Al (Fm-3m), Mo-O pair (Mo on Al's site and interstitial O), 108-site supercell, 3.44 Å apart, sharing 2 host neighbours, O beside 4 Al by PBEsol on rescaled r2SCAN geometries (remark: not checked against measurements; takes r2SCAN's k-mesh correction, which is too large for this functional; may not be converged with the k-mesh) -> binding energy Eb (positive values indicate an attractive interaction) 0.030 eV
one Na atom on free-standing pristine monolayer 1H-WS2 by HSE06+rVV10 on r2SCAN+rVV10 geometries (remark: the same calculation in r2SCAN+rVV10 missed its lab check) -> E_bind at the most favourable binding site, free-atom reference, positive when bound 0.96 eV, ETS (through-sheet penetration, free atom = 0) 7.88 eV
single Ga atom on freestanding monolayer h-BN with a single B vacancy whose 3 rim atoms are exchanged for O by rev-vdW-DF2 on r2SCAN+rVV10 geometries (remark: the same calculation in r2SCAN+rVV10 missed its lab check) -> E_bind at the most favourable binding site, free-atom reference, positive when bound 0.43 eV, ETS (through-sheet penetration, free atom = 0) 2.88 eV, energy at the most stable site relative to an adatom on the pristine sheet -0.12 eV, transition-state energy for passing through the sheet, relative to an adatom on the pristine sheet 3.18 eV
Re single atom + V_S(top) + V_S(bottom), nearest pair, in free-standing 1T-HfS2 monolayer by RPBE on r2SCAN+rVV10 geometries (remark: the same calculation in r2SCAN+rVV10 missed its lab check; a second code binds it more weakly) -> E_bind at the most favourable binding site, free-atom reference, positive when bound 4.67 eV, ETS (through-sheet penetration, free atom = 0) -3.44 eV
one bismuth atom on an unsupported 1H-MoS2 monolayer with two neighbouring columns of sulfur removed by RPBE on r2SCAN+rVV10 geometries (remark: the same calculation in r2SCAN+rVV10 missed its lab check) -> E_bind at the most favourable binding site, free-atom reference, positive when bound 2.15 eV, ETS (through-sheet penetration, free atom = 0) 1.90 eV, energy at the most stable site relative to an adatom on the pristine sheet -2.20 eV, transition-state energy for passing through the sheet, relative to an adatom on the pristine sheet 1.85 eV
one Pb atom on free-standing monolayer 1H-WS2 with one W vacancy by RPBE on r2SCAN+rVV10 geometries (remark: the same calculation in r2SCAN+rVV10 missed its lab check) -> E_bind at the most favourable binding site, free-atom reference, positive when bound 2.67 eV, ETS (through-sheet penetration, free atom = 0) -0.84 eV, energy at the most stable site relative to an adatom on the pristine sheet -2.23 eV, transition-state energy for passing through the sheet, relative to an adatom on the pristine sheet -0.41 eV
single Pd adatom on a free-standing pristine 1T-ZrS2 monolayer by HSE06+rVV10 on r2SCAN+rVV10 geometries (remark: the same calculation in r2SCAN+rVV10 missed its lab check) -> E_bind at the most favourable binding site, free-atom reference, positive when bound 3.50 eV
single In atom on freestanding 1H-MoTe2 monolayer with an Te divacancy formed by removing the top and bottom Te atoms of one column by rev-vdW-DF2 on r2SCAN+rVV10 geometries (remark: the same calculation in r2SCAN+rVV10 missed its lab check) -> E_bind at the most favourable binding site, free-atom reference, positive when bound 2.08 eV, energy at the most stable site relative to an adatom on the pristine sheet -0.93 eV
one Bi atom on free-standing graphene with a single C vacancy whose 3 rim atoms are replaced by N by r2SCAN+rVV10 (remark: this method missed its lab check) -> E_bind at the most favourable binding site, free-atom reference, positive when bound 1.98 eV, ETS (through-sheet penetration, free atom = 0) 3.65 eV, energy at the most stable site relative to bulk Bi 0.56 eV, relative energy of the pass-through transition state (zero: Bi atom in its bulk) 6.20 eV, energy at the most stable site relative to an adatom on the pristine sheet -1.80 eV, transition-state energy for passing through the sheet, relative to an adatom on the pristine sheet 3.83 eV
one lead atom on free-standing monolayer 1H-TaS2 with one tantalum vacancy by RPBE on rev-vdW-DF2 geometries (remark: the same calculation in r2SCAN+rVV10 missed its lab check) -> E_bind at the most favourable binding site, free-atom reference, positive when bound 4.03 eV, ETS (through-sheet penetration, free atom = 0) -2.90 eV, energy at the most stable site relative to an adatom on the pristine sheet -1.03 eV, transition-state energy for passing through the sheet, relative to an adatom on the pristine sheet 0.10 eV
ruthenium metal (P63/mmc, no. 194), H–H interstitial–interstitial complex, 96-site supercell, H–H distance 4.25 Å, no shared host neighbors, each H coordinated by 6 Ru by RPBE on rescaled r2SCAN geometries (remark: not checked against measurements) -> binding energy Eb (positive values indicate an attractive interaction) 0.006 eV
single K atom on freestanding 1T-SnS2 monolayer with one S vacancy in the top S layer by rev-vdW-DF2 on r2SCAN+rVV10 geometries (remark: the same calculation in r2SCAN+rVV10 missed its lab check) -> E_bind at the most favourable binding site, free-atom reference, positive when bound 2.92 eV, ETS (through-sheet penetration, free atom = 0) -0.55 eV, energy at the most stable site relative to an adatom on the pristine sheet -0.27 eV, transition-state energy for passing through the sheet, relative to an adatom on the pristine sheet 2.10 eV